Q: What does HSE06 + SOC give for p-type carriers in Li2PtH6 in Fm-3m?
A: The thermoelectric power (TEP) at 600 K with doping of 1e+18 per cubic centimetre is 790 uV/K, the thermoelectric power (TEP) at 600 K with doping of 1e+19 per cubic centimetre is 592 uV/K, the thermoelectric power (TEP) at 600 K with doping of 1e+20 per cubic centimetre is 394 uV/K and the thermoelectric power (TEP) at 600 K with doping of 1e+21 per cubic centimetre is 199 uV/K.

Q: What does HSE06 + SOC give for mobile electrons in Ba3Bi2TeO9 in P-3c1?
A: The thermoelectric power (TEP) at 600 K with doping of 1e+18 per cubic centimetre is -503 uV/K, the thermoelectric power (TEP) at 600 K with doping of 1e+19 per cubic centimetre is -307 uV/K, the thermoelectric power (TEP) at 600 K with doping of 1e+20 per cubic centimetre is -130 uV/K and the thermoelectric power (TEP) at 600 K with doping of 1e+21 per cubic centimetre is -42 uV/K.

Task: estimate the HSE06 + SOC result for mobile electrons in In2Ga3As3S3 in Pmm2.
Answer: thermoelectric power (TEP) at 600 K with doping of 1e+18 per cubic centimetre -333 uV/K, thermoelectric power (TEP) at 600 K with doping of 1e+19 per cubic centimetre -155 uV/K and thermoelectric power (TEP) at 600 K with doping of 1e+20 per cubic centimetre -65 uV/K

Q: What does r²SCAN + SOC give for electrons in Ca3(BO3)2 in R-3c?
A: The thermoelectric power (TEP) at 600 K with doping of 1e+18 per cubic centimetre is -507 uV/K, the thermoelectric power (TEP) at 600 K with doping of 1e+19 per cubic centimetre is -311 uV/K and the thermoelectric power (TEP) at 600 K with doping of 1e+20 per cubic centimetre is -134 uV/K.

Task: estimate the HSE06 + SOC result for p-type carriers in Ca2PdF6 in Cmce (remark: The holes are so heavy that they may hop rather than move in bands, which the calculation assumes).
Answer: thermoelectric power (TEP) at 600 K with doping of 1e+18 per cubic centimetre 822 uV/K, thermoelectric power (TEP) at 600 K with doping of 1e+19 per cubic centimetre 623 uV/K, thermoelectric power (TEP) at 600 K with doping of 1e+20 per cubic centimetre 424 uV/K and thermoelectric power (TEP) at 600 K with doping of 1e+21 per cubic centimetre 222 uV/K

Q: What does r²SCAN + SOC give for mobile electrons in Ba2AuN in R-3m (remark: The undoped crystal's own electrons and holes change the coefficient by 10 μV/K or more up to 10¹⁸ per cm³ at 600 K and up to 10¹⁹ at 900 K, and the second set's often at heavier doping and lower temperature too. Those values hang on the gap, and on giving electrons and holes the same relaxation time. r2SCAN usually makes a gap too narrow. HSE06 gives these bands a gap of 0.93 eV)?
A: The thermoelectric power (TEP) at 600 K with doping of 1e+18 per cubic centimetre is -492 uV/K, the thermoelectric power (TEP) at 600 K with doping of 1e+19 per cubic centimetre is -332 uV/K, the thermoelectric power (TEP) at 600 K with doping of 1e+20 per cubic centimetre is -156 uV/K and the thermoelectric power (TEP) at 600 K with doping of 1e+21 per cubic centimetre is -57 uV/K.

Q: What does HSE06 + SOC give for p-type carriers in YAg2SbS4 in P2/m?
A: The thermoelectric power (TEP) at 600 K with doping of 1e+18 per cubic centimetre is 524 uV/K, the thermoelectric power (TEP) at 600 K with doping of 1e+19 per cubic centimetre is 335 uV/K, the thermoelectric power (TEP) at 600 K with doping of 1e+20 per cubic centimetre is 195 uV/K and the thermoelectric power (TEP) at 600 K with doping of 1e+21 per cubic centimetre is 80 uV/K.

Task: estimate the HSE06 + SOC result for mobile electrons in CaZnGe in P63/mmc.
Answer: thermoelectric power (TEP) at 600 K with doping of 1e+18 per cubic centimetre -33 uV/K, thermoelectric power (TEP) at 600 K with doping of 1e+19 per cubic centimetre -39 uV/K, thermoelectric power (TEP) at 600 K with doping of 1e+20 per cubic centimetre -83 uV/K and thermoelectric power (TEP) at 600 K with doping of 1e+21 per cubic centimetre -123 uV/K

Q: What does r²SCAN + SOC give for mobile electrons in Ba2Sc2O5 in P4/mmm?
A: The thermoelectric power (TEP) at 600 K with doping of 1e+18 per cubic centimetre is -545 uV/K, the thermoelectric power (TEP) at 600 K with doping of 1e+19 per cubic centimetre is -348 uV/K, the thermoelectric power (TEP) at 600 K with doping of 1e+20 per cubic centimetre is -165 uV/K and the thermoelectric power (TEP) at 600 K with doping of 1e+21 per cubic centimetre is -46 uV/K.

Task: estimate the HSE06 + SOC result for mobile electrons in stannite CuZn2GaS4.
Answer: thermoelectric power (TEP) at 600 K with doping of 1e+18 per cubic centimetre -380 uV/K, thermoelectric power (TEP) at 600 K with doping of 1e+19 per cubic centimetre -193 uV/K and thermoelectric power (TEP) at 600 K with doping of 1e+20 per cubic centimetre -62 uV/K

Q: What does HSE06 + SOC give for p-type carriers in MgTiN2 in Pnma?
A: The thermoelectric power (TEP) at 600 K with doping of 1e+18 per cubic centimetre is 487 uV/K, the thermoelectric power (TEP) at 600 K with doping of 1e+19 per cubic centimetre is 292 uV/K and the thermoelectric power (TEP) at 600 K with doping of 1e+20 per cubic centimetre is 120 uV/K.

Q: What does HSE06 + SOC give for holes in HgZnSe2 in P-4m2?
A: The thermoelectric power (TEP) at 600 K with doping of 1e+18 per cubic centimetre is 557 uV/K, the thermoelectric power (TEP) at 600 K with doping of 1e+19 per cubic centimetre is 364 uV/K, the thermoelectric power (TEP) at 600 K with doping of 1e+20 per cubic centimetre is 198 uV/K and the thermoelectric power (TEP) at 600 K with doping of 1e+21 per cubic centimetre is 79 uV/K.

Task: estimate the r²SCAN + SOC result for electrons in Bi3O4Cl in C2/c.
Answer: thermoelectric power (TEP) at 600 K with doping of 1e+18 per cubic centimetre -556 uV/K, thermoelectric power (TEP) at 600 K with doping of 1e+19 per cubic centimetre -360 uV/K, thermoelectric power (TEP) at 600 K with doping of 1e+20 per cubic centimetre -180 uV/K and thermoelectric power (TEP) at 600 K with doping of 1e+21 per cubic centimetre -60 uV/K

Q: What does r²SCAN + SOC give for mobile electrons in Hg2CdS3 in Cc (remark: The undoped crystal's own electrons and holes change the coefficient by 10 μV/K or more up to 10¹⁸ per cm³ at 600 K and up to 10¹⁸ at 900 K, and the second set's often at heavier doping and lower temperature too. Those values hang on the gap, and on giving electrons and holes the same relaxation time. r2SCAN usually makes a gap too narrow. HSE06 gives these bands a gap of 0.94 eV)?
A: The thermoelectric power (TEP) at 600 K with doping of 1e+18 per cubic centimetre is -213 uV/K and the thermoelectric power (TEP) at 600 K with doping of 1e+19 per cubic centimetre is -100 uV/K.

Q: What does r²SCAN + SOC give for mobile electrons in AlGeTe3 in P-31m (remark: The undoped crystal's own electrons and holes change the coefficient by 10 μV/K or more up to 10¹⁸ per cm³ at 900 K, and the second set's often at heavier doping and lower temperature too. Those values hang on the gap, and on giving electrons and holes the same relaxation time. r2SCAN usually makes a gap too narrow. HSE06 gives these bands a gap of 1.39 eV)?
A: The thermoelectric power (TEP) at 600 K with doping of 1e+18 per cubic centimetre is -658 uV/K, the thermoelectric power (TEP) at 600 K with doping of 1e+19 per cubic centimetre is -461 uV/K, the thermoelectric power (TEP) at 600 K with doping of 1e+20 per cubic centimetre is -274 uV/K and the thermoelectric power (TEP) at 600 K with doping of 1e+21 per cubic centimetre is -111 uV/K.

Q: What does r²SCAN + SOC give for p-type carriers in TmAgSi in P-62m (remark: The undoped crystal's own electrons and holes change the coefficient by 10 μV/K or more up to 10²¹ per cm³ at 300 K, up to 10²¹ at 600 K and up to 10²¹ at 900 K, and the second set's often at heavier doping and lower temperature too. Those values, of which some even have their sign reversed, hang on the overlap, and on giving electrons and holes the same relaxation time. r2SCAN can close a real gap. In the DFT code and without spin-orbit coupling, HSE06 gives these bands no gap)?
A: The thermoelectric power (TEP) at 600 K with doping of 1e+18 per cubic centimetre is -15 uV/K, the thermoelectric power (TEP) at 600 K with doping of 1e+19 per cubic centimetre is -14 uV/K, the thermoelectric power (TEP) at 600 K with doping of 1e+20 per cubic centimetre is -10 uV/K and the thermoelectric power (TEP) at 600 K with doping of 1e+21 per cubic centimetre is 43 uV/K.